Formula, System, Theory, Result
isolated neutral H–Sc atom pair, lowest electronic state found, scalar-relativistic r2SCAN, highest occupied molecular orbital (HOMO) energy at r = 1.2 Å -3.93 eV; highest occupied molecular orbital (HOMO) energy at r = 1.3 Å -3.93 eV; highest occupied molecular orbital (HOMO) energy at r = 1.4 Å -2.56 eV
isolated neutral Y–I atom pair, lowest electronic state found, scalar-relativistic r2SCAN, highest occupied molecular orbital (HOMO) energy at r = 1.4 Å -3.34 eV; highest occupied molecular orbital (HOMO) energy at r = 1.5 Å -3.03 eV; highest occupied molecular orbital (HOMO) energy at r = 1.6 Å -3.47 eV; highest occupied molecular orbital (HOMO) energy at r = 1.8 Å -3.58 eV; highest occupied molecular orbital (HOMO) energy at r = 2 Å -3.60 eV; highest occupied molecular orbital (HOMO) energy at r = 2.2 Å -3.72 eV
isolated neutral Be–Kr atom pair, lowest electronic state found, scalar-relativistic r2SCAN, highest occupied molecular orbital (HOMO) energy at r = 0.35 Å -3.01 eV; highest occupied molecular orbital (HOMO) energy at r = 0.4 Å -2.59 eV; highest occupied molecular orbital (HOMO) energy at r = 0.45 Å -2.48 eV; highest occupied molecular orbital (HOMO) energy at r = 0.5 Å -2.47 eV; highest occupied molecular orbital (HOMO) energy at r = 0.6 Å -2.40 eV; highest occupied molecular orbital (HOMO) energy at r = 0.7 Å -3.20 eV
isolated neutral C–Bi atom pair, lowest electronic state found, scalar-relativistic r2SCAN, highest occupied molecular orbital (HOMO) energy at r = 1.1 Å -3.34 eV; highest occupied molecular orbital (HOMO) energy at r = 1.2 Å -4.22 eV; highest occupied molecular orbital (HOMO) energy at r = 1.3 Å -5.03 eV; highest occupied molecular orbital (HOMO) energy at r = 1.4 Å -5.69 eV; highest occupied molecular orbital (HOMO) energy at r = 1.5 Å -6.20 eV; highest occupied molecular orbital (HOMO) energy at r = 1.6 Å -6.60 eV
isolated neutral Kr–In atom pair, lowest electronic state found, scalar-relativistic r2SCAN, highest occupied molecular orbital (HOMO) energy at r = 1.3 Å -2.64 eV; highest occupied molecular orbital (HOMO) energy at r = 1.4 Å -2.63 eV; highest occupied molecular orbital (HOMO) energy at r = 1.5 Å -2.62 eV; highest occupied molecular orbital (HOMO) energy at r = 1.6 Å -2.61 eV; highest occupied molecular orbital (HOMO) energy at r = 1.8 Å -2.60 eV; highest occupied molecular orbital (HOMO) energy at r = 2 Å -2.62 eV
isolated neutral Rb–Pd atom pair, lowest electronic state found, scalar-relativistic r2SCAN, highest occupied molecular orbital (HOMO) energy at r = 0.7 Å -2.21 eV; highest occupied molecular orbital (HOMO) energy at r = 0.8 Å -2.35 eV; highest occupied molecular orbital (HOMO) energy at r = 0.9 Å -2.62 eV; highest occupied molecular orbital (HOMO) energy at r = 1 Å -2.82 eV; highest occupied molecular orbital (HOMO) energy at r = 1.1 Å -2.97 eV; highest occupied molecular orbital (HOMO) energy at r = 1.2 Å -3.03 eV
an isolated pair of neutral Cu and Ba atoms, lowest electronic state found, scalar-relativistic r2SCAN, highest occupied molecular orbital (HOMO) energy at r = 0.7 Å -2.46 eV; highest occupied molecular orbital (HOMO) energy at r = 0.8 Å -2.49 eV; highest occupied molecular orbital (HOMO) energy at r = 0.9 Å -2.45 eV; highest occupied molecular orbital (HOMO) energy at r = 1 Å -2.56 eV; highest occupied molecular orbital (HOMO) energy at r = 1.1 Å -2.67 eV; highest occupied molecular orbital (HOMO) energy at r = 1.2 Å -2.74 eV
an isolated pair of neutral As and La atoms, lowest electronic state found, scalar-relativistic r2SCAN, highest occupied molecular orbital (HOMO) energy at r = 1.3 Å -2.91 eV; highest occupied molecular orbital (HOMO) energy at r = 1.4 Å -2.94 eV; highest occupied molecular orbital (HOMO) energy at r = 1.5 Å -2.72 eV; highest occupied molecular orbital (HOMO) energy at r = 1.6 Å -2.90 eV; highest occupied molecular orbital (HOMO) energy at r = 1.8 Å -2.98 eV; highest occupied molecular orbital (HOMO) energy at r = 2 Å -3.07 eV
an isolated pair of neutral Ni and Ag atoms, lowest electronic state found, scalar-relativistic r2SCAN, highest occupied molecular orbital (HOMO) energy at r = 1.3 Å -4.01 eV; highest occupied molecular orbital (HOMO) energy at r = 1.4 Å -4.06 eV; highest occupied molecular orbital (HOMO) energy at r = 1.5 Å -3.98 eV; highest occupied molecular orbital (HOMO) energy at r = 1.6 Å -3.92 eV; highest occupied molecular orbital (HOMO) energy at r = 1.8 Å -3.56 eV; highest occupied molecular orbital (HOMO) energy at r = 2 Å -3.80 eV
isolated neutral Y–Ta atom pair, lowest electronic state found, scalar-relativistic r2SCAN, highest occupied molecular orbital (HOMO) energy at r = 0.35 Å -3.41 eV; highest occupied molecular orbital (HOMO) energy at r = 0.4 Å -5.06 eV; highest occupied molecular orbital (HOMO) energy at r = 0.45 Å -5.85 eV; highest occupied molecular orbital (HOMO) energy at r = 0.5 Å -6.28 eV; highest occupied molecular orbital (HOMO) energy at r = 0.6 Å -6.25 eV; highest occupied molecular orbital (HOMO) energy at r = 0.7 Å -5.87 eV
an isolated pair of neutral Y and In atoms, lowest electronic state found, scalar-relativistic r2SCAN, highest occupied molecular orbital (HOMO) energy at r = 1.3 Å -3.38 eV; highest occupied molecular orbital (HOMO) energy at r = 1.4 Å -3.55 eV; highest occupied molecular orbital (HOMO) energy at r = 1.5 Å -3.43 eV; highest occupied molecular orbital (HOMO) energy at r = 1.6 Å -3.33 eV; highest occupied molecular orbital (HOMO) energy at r = 1.8 Å -3.78 eV; highest occupied molecular orbital (HOMO) energy at r = 2 Å -3.62 eV
isolated neutral Be–F atom pair, lowest electronic state found, scalar-relativistic r2SCAN, highest occupied molecular orbital (HOMO) energy at r = 0.05 Å -4.08 eV; highest occupied molecular orbital (HOMO) energy at r = 0.07 Å -4.58 eV; highest occupied molecular orbital (HOMO) energy at r = 0.1 Å -5.18 eV; highest occupied molecular orbital (HOMO) energy at r = 0.125 Å -5.07 eV; highest occupied molecular orbital (HOMO) energy at r = 0.15 Å -4.54 eV; highest occupied molecular orbital (HOMO) energy at r = 0.2 Å -3.82 eV
isolated neutral Mg–S atom pair, lowest electronic state found, scalar-relativistic r2SCAN, highest occupied molecular orbital (HOMO) energy at r = 0.4 Å -4.65 eV; highest occupied molecular orbital (HOMO) energy at r = 0.45 Å -5.98 eV; highest occupied molecular orbital (HOMO) energy at r = 0.5 Å -5.61 eV; highest occupied molecular orbital (HOMO) energy at r = 0.6 Å -6.01 eV; highest occupied molecular orbital (HOMO) energy at r = 0.7 Å -6.07 eV; highest occupied molecular orbital (HOMO) energy at r = 0.8 Å -5.93 eV
isolated neutral Y–Te atom pair, lowest electronic state found, scalar-relativistic r2SCAN, highest occupied molecular orbital (HOMO) energy at r = 2.4 Å -4.17 eV
an isolated pair of neutral Mg and Zn atoms, lowest electronic state found, scalar-relativistic r2SCAN, highest occupied molecular orbital (HOMO) energy at r = 0.2 Å -4.23 eV; highest occupied molecular orbital (HOMO) energy at r = 0.25 Å -3.29 eV; highest occupied molecular orbital (HOMO) energy at r = 0.3 Å -3.23 eV; highest occupied molecular orbital (HOMO) energy at r = 0.35 Å -3.43 eV; highest occupied molecular orbital (HOMO) energy at r = 0.4 Å -4.15 eV; highest occupied molecular orbital (HOMO) energy at r = 0.45 Å -5.47 eV
an isolated pair of neutral H and Mg atoms, lowest electronic state found, scalar-relativistic r2SCAN, highest occupied molecular orbital (HOMO) energy at r = 1.2 Å -3.86 eV; highest occupied molecular orbital (HOMO) energy at r = 1.3 Å -3.94 eV; highest occupied molecular orbital (HOMO) energy at r = 1.4 Å -4.02 eV
an isolated pair of neutral Ar and Mo atoms, lowest electronic state found, scalar-relativistic r2SCAN, highest occupied molecular orbital (HOMO) energy at r = 2 Å -2.94 eV; highest occupied molecular orbital (HOMO) energy at r = 2.2 Å -3.25 eV; highest occupied molecular orbital (HOMO) energy at r = 2.4 Å -3.58 eV; highest occupied molecular orbital (HOMO) energy at r = 2.6 Å -3.89 eV; highest occupied molecular orbital (HOMO) energy at r = 2.8 Å -4.15 eV; highest occupied molecular orbital (HOMO) energy at r = 3 Å -4.36 eV
an isolated pair of neutral V and Kr atoms, lowest electronic state found, scalar-relativistic r2SCAN, highest occupied molecular orbital (HOMO) energy at r = 1.2 Å -3.87 eV; highest occupied molecular orbital (HOMO) energy at r = 1.3 Å -3.64 eV; highest occupied molecular orbital (HOMO) energy at r = 1.4 Å -3.49 eV; highest occupied molecular orbital (HOMO) energy at r = 1.5 Å -3.31 eV; highest occupied molecular orbital (HOMO) energy at r = 1.6 Å -3.07 eV; highest occupied molecular orbital (HOMO) energy at r = 1.8 Å -2.71 eV
an isolated pair of neutral Cl and Tc atoms, lowest electronic state found, scalar-relativistic r2SCAN, highest occupied molecular orbital (HOMO) energy at r = 0.6 Å -5.04 eV; highest occupied molecular orbital (HOMO) energy at r = 0.7 Å -4.96 eV; highest occupied molecular orbital (HOMO) energy at r = 0.8 Å -4.53 eV; highest occupied molecular orbital (HOMO) energy at r = 0.9 Å -4.80 eV; highest occupied molecular orbital (HOMO) energy at r = 1 Å -4.38 eV; highest occupied molecular orbital (HOMO) energy at r = 1.1 Å -4.14 eV
isolated neutral O–Ru atom pair, lowest electronic state found, scalar-relativistic r2SCAN, highest occupied molecular orbital (HOMO) energy at r = 1 Å -4.11 eV; highest occupied molecular orbital (HOMO) energy at r = 1.1 Å -4.35 eV; highest occupied molecular orbital (HOMO) energy at r = 1.2 Å -4.59 eV; highest occupied molecular orbital (HOMO) energy at r = 1.3 Å -3.97 eV; highest occupied molecular orbital (HOMO) energy at r = 1.4 Å -4.53 eV; highest occupied molecular orbital (HOMO) energy at r = 1.5 Å -5.18 eV
isolated neutral V–Lu atom pair, lowest electronic state found, scalar-relativistic r2SCAN, highest occupied molecular orbital (HOMO) energy at r = 1.3 Å -3.15 eV; highest occupied molecular orbital (HOMO) energy at r = 1.4 Å -3.06 eV; highest occupied molecular orbital (HOMO) energy at r = 1.5 Å -2.94 eV; highest occupied molecular orbital (HOMO) energy at r = 1.6 Å -2.79 eV; highest occupied molecular orbital (HOMO) energy at r = 1.8 Å -3.37 eV; highest occupied molecular orbital (HOMO) energy at r = 2 Å -2.79 eV
an isolated pair of neutral P and Cr atoms, lowest electronic state found, scalar-relativistic r2SCAN, highest occupied molecular orbital (HOMO) energy at r = 0.2 Å -4.56 eV; highest occupied molecular orbital (HOMO) energy at r = 0.25 Å -3.80 eV; highest occupied molecular orbital (HOMO) energy at r = 0.3 Å -5.41 eV; highest occupied molecular orbital (HOMO) energy at r = 0.35 Å -5.25 eV; highest occupied molecular orbital (HOMO) energy at r = 0.4 Å -5.29 eV; highest occupied molecular orbital (HOMO) energy at r = 0.45 Å -4.90 eV
isolated neutral Ca–Se atom pair, lowest electronic state found, scalar-relativistic r2SCAN, highest occupied molecular orbital (HOMO) energy at r = 0.6 Å -3.75 eV; highest occupied molecular orbital (HOMO) energy at r = 0.7 Å -4.23 eV; highest occupied molecular orbital (HOMO) energy at r = 0.8 Å -4.20 eV; highest occupied molecular orbital (HOMO) energy at r = 0.9 Å -2.80 eV; highest occupied molecular orbital (HOMO) energy at r = 1 Å -1.88 eV; highest occupied molecular orbital (HOMO) energy at r = 1.1 Å -3.03 eV
an isolated pair of neutral K and Xe atoms, lowest electronic state found, scalar-relativistic r2SCAN, highest occupied molecular orbital (HOMO) energy at r = 0.25 Å -3.48 eV; highest occupied molecular orbital (HOMO) energy at r = 0.3 Å -4.00 eV; highest occupied molecular orbital (HOMO) energy at r = 0.35 Å -4.28 eV; highest occupied molecular orbital (HOMO) energy at r = 0.4 Å -3.90 eV; highest occupied molecular orbital (HOMO) energy at r = 0.45 Å -4.38 eV; highest occupied molecular orbital (HOMO) energy at r = 0.5 Å -4.08 eV